formula; system; method; remark; result
the Zr adatom on Al-terminated D023 Al3Zr(112); ideal cut, lowest-energy termination; r2SCAN meta-GGA; "not checked against measurements; a lower path may exist; may include the magnetism of the slab's underside; uses lower magnetic states in which it wasn't relaxed"; "Vineyard attempt frequency across [-110] 120 THz; magnitude of the imaginary mode frequency at the saddle point for the hop across [-110] 2.0 THz"
adatom of palladium on the Pd–Si-terminated (10-10) facet of Pd2Si in the Fe2P structure; without reconstruction, thermodynamically most stable termination; r2SCAN meta-GGA; "not checked against measurements; the vibrations may not be converged with the k-points; the crystal distorts easily, so it may depend on the cell; may be far off, as the crystal is nearly unstable"; Vineyard attempt frequency along [001] 0.42 THz
Al atom adsorbed on Al-terminated D022-Al3Hf(101); without reconstruction, thermodynamically most stable termination; r2SCAN meta-GGA; not checked against measurements; "Vineyard attempt frequency along [010] 32 THz; magnitude of the imaginary frequency at the saddle point, along [010] 2.2 THz"
the Al vacancy on Al/Cu-terminated C2/m CuAl(100); ideal cut, lowest-energy termination, cell with β = 125°; r2SCAN meta-GGA; "not checked against measurements; its lowest form is Al vacancy plus Cu vacancy plus Cu adatom; this ideal face wouldn't be stable in equilibrium"; "Vineyard attempt frequency across [0-10] 200 THz; magnitude of the imaginary mode frequency at the saddle point for the hop across [0-10] 3.2 THz"
Si vacancy on Si-terminated fluorite NiSi2(311); without reconstruction, thermodynamically most stable termination; r2SCAN meta-GGA; "not checked against measurements; a lower form of the defect may exist; this ideal face wouldn't be stable in equilibrium"; "Vineyard attempt frequency across [0-11] 24 THz; magnitude of the imaginary mode frequency at the saddle point for the hop across [0-11] 4.1 THz"
Al vacancy on Al/Pt-terminated fluorite PtAl2(110); ideal, unreconstructed surface; r2SCAN meta-GGA; "not checked against measurements; this ideal face wouldn't be stable in equilibrium"; "Vineyard attempt frequency along [-110] 5.2 THz; magnitude of the imaginary frequency at the saddle point, along [-110] 2.9 THz"
adatom of calcium on the Ca–Si-terminated (001) facet of CaSi in the CrB structure; ideal, unreconstructed surface; r2SCAN meta-GGA; "not checked against measurements; uses lower magnetic states in which it wasn't relaxed; this ideal face wouldn't be stable in equilibrium"; "Vineyard attempt frequency across [100] 7.3 THz; magnitude of the imaginary mode frequency at the saddle point for the hop across [100] 1.1 THz"
the Cu vacancy on fcc Cu(110); ideal cut; r2SCAN meta-GGA; not checked against measurements; "Vineyard attempt frequency along [-110] 6.4 THz; magnitude of the imaginary frequency at the saddle point, along [-110] 2.4 THz"
Sc adatom on Al/Sc-terminated C15 Al2Sc(110); without reconstruction, thermodynamically most stable termination; r2SCAN meta-GGA; "not checked against measurements; its lowest form is Sc on Al's site plus Al adatom; a lower path may exist; no saddle was resolved above the path's highest minimum; the saddle point is unconfirmed; uses lower magnetic states in which it wasn't relaxed; this ideal face wouldn't be stable in equilibrium"; "Vineyard attempt frequency across [-110] 41 THz; magnitude of the imaginary mode frequency at the saddle point for the hop across [-110] 2.9 THz"
the Ni vacancy on Si-terminated MnP-type NiSi(101); top atoms shifted to the lowest form found in the cut's own cell; r2SCAN meta-GGA; "not checked against measurements; a lower path may exist; may depend on the cell's size; this form of the face wouldn't be stable in equilibrium"; "Vineyard attempt frequency across [010] 150 THz; magnitude of the imaginary mode frequency at the saddle point for the hop across [010] 2.9 THz"
Al adatom on Al-terminated D019 Al3Y(10-11); without reconstruction, thermodynamically most stable termination; r2SCAN meta-GGA; "not checked against measurements; this ideal face wouldn't be stable in equilibrium"; "Vineyard attempt frequency across [010] 3.0 THz; magnitude of the imaginary mode frequency at the saddle point for the hop across [010] 1.8 THz"
adatom of ruthenium on the Ru–Si-terminated (110) facet of RuSi in the CsCl structure; ideal, unreconstructed surface; r2SCAN meta-GGA; "not checked against measurements; its lowest form is Ru on Si's site plus Si adatom; uses lower magnetic states in which it wasn't relaxed"; "Vineyard attempt frequency along [001] 2.1 THz; magnitude of the imaginary frequency at the saddle point, along [001] 2.9 THz"
Ni vacancy on Ni-terminated δ-Ni2Si(100); without reconstruction, thermodynamically most stable termination; r2SCAN meta-GGA; not checked against measurements; "Vineyard attempt frequency along [010] 28 THz; magnitude of the imaginary frequency at the saddle point, along [010] 2.5 THz"
Al adatom on Al/Ni-terminated D513 Ni2Al3(11-20); ideal, unreconstructed surface; r2SCAN meta-GGA; "not checked against measurements; its lowest form is Al on Ni's site plus Ni adatom; this ideal face wouldn't be stable in equilibrium"; "Vineyard attempt frequency across [001] 9.5 THz; magnitude of the imaginary mode frequency at the saddle point for the hop across [001] 1.2 THz"